* Ba2LaRuO6 (P-1), +1% (100) biaxial strain: TASK (remark: not the ground state) calculated band gap 1.3 eV